Calculated properties

According to rev-vdW-DF2, MoHO₂Cl on Mo(110) (remark: this method missed its lab check) has a formation energy referenced to solid Mo and gas-phase HCl, H₂O and H₂ of -4.22 eV.
According to rev-vdW-DF2, the H adatom on Cp-covered Rh(111) (1.9 Cp nm⁻²) (surface cell area 1.57 nm²) (remark: this method missed its lab check on clean surfaces) has a formation energy with H₂(g) as the reference state of -0.50 eV.
According to optB88-vdW//rev-vdW-DF2, Co(CO) on the mixed aluminum/cobalt-terminated CoAl (110) surface (remark: the same calculation in rev-vdW-DF2 missed its lab check) has a formation energy referenced to solid Co and gas-phase CH₄, H₂O and H₂ of 1.85 eV.
At the rev-vdW-DF2 level, Al(acac) adsorbed on Ru(10-11) (acac: acetylacetonate) (remark: this method missed its lab check) shows a formation energy referenced to solid Al and gas-phase CH₄, H₂O and H₂ of 1.35 eV.
According to DFT-r2SCAN, O interstitial in amorphous InGaZnO₄ (cooling rate 270 K/ps) (at a site where it rests at charge 0 as a peroxide ion, with O bonded to Zn at 1.91 Å, Ga at 2.05 Å, and O bonded to Ga at 1.98 Å, Zn at 1.99 Å, Fermi level at the conduction band minimum, against ½O2) (remark: a learned potential made the glass; not checked against measurements, and a related check on crystals missed; a single hole may be bound too weakly; one site in one model) has an energy required to form the defect in charge state -1 of -0.35 eV.
At the RPBE//rev-vdW-DF2 level, atomic N adsorbed on Si-terminated tetragonal MoSi2(112) precovered with 9.7 N per nm² (surface cell area 1.24 nm²) (remark: the same calculation in rev-vdW-DF2 missed its lab check on clean surfaces; the surface itself rearranges; the layer rearranges into a lower form than its reference; the layer has a lower arrangement that the search missed; may include a further rebuilding of the surface) shows a formation energy relative to NH₃(g) and H₂(g) of 0.77 eV and a change in adsorption energy relative to the clean surface (positive = weaker binding) of 0.49 eV.
At the optB88-vdW//rev-vdW-DF2 level, surface-bound Al(N(CH₃)₂)2 on Al₃Sc (111), Al/Sc-terminated (remark: the same calculation in rev-vdW-DF2 missed its lab check) shows a formation energy referenced to solid Al and gas-phase CH₄, NH₃ and H₂ of 1.57 eV.
According to HSE06 (relaxed in HSE06), an O vacancy holding one H in amorphous In-Ga-Zn oxide (In:Ga:Zn = 3:2:1) (mean over sites, Fermi level at the conduction band minimum, against ½O2 and ½H2) (remark: a learned potential made the glass; not checked against measurements; some of its traps are shallow in r2SCAN, and may ionise in a larger cell) has an energy required to form the defect in charge state -1 of 4.51 eV.
At the RPBE//rev-vdW-DF2 level, CH₃CH₂CH₂CH on the mixed cobalt/silicon-terminated CoSi (100) surface (remark: the same calculation in rev-vdW-DF2 missed its lab check) shows a formation energy relative to CH₄(g) and H₂(g) of 3.62 eV.
According to RPBE//rev-vdW-DF2, CH₂C(CH)C(CH₂)CH₂ on CsCl-structured RuSi(110), mixed Ru/Si termination (remark: the same calculation in rev-vdW-DF2 missed its lab check) has a formation energy relative to CH₄(g) and H₂(g) of 9.02 eV.
At the DFT-r2SCAN level, substitutional Cl at the O site in a-InGaZnO with In:Ga:Zn = 2:3:1 (O site with bond lengths of 1.87, 2.04 Å (O–Ga) and 2.26, 2.41 Å (O–In) before defect formation, ε_F at the CBM, μ = ½E(Cl₂) and ½E(O₂)) (remark: a learned potential made the glass; not checked against measurements; one site in one model; may include the glass's own relaxation; in a larger cell the conduction band may take its electrons) shows an energy required to form the defect in charge state -1 of 3.83 eV.
At the HSE06 (relaxed in HSE06) level, substitutional F at the O site in a-InGaZnO with In:Ga:Zn = 4:1:1 (original O coordination: 1 Ga at 2.00 Å, 1 Zn at 2.07 Å, 2 In at 2.27 and 2.30 Å, electron chemical potential at the CBM, referred to half a molecule each of F₂ and O₂) (remark: a learned potential made the glass; not checked against measurements; one site in one model) shows an energy required to form the defect in charge state +1 of -1.65 eV.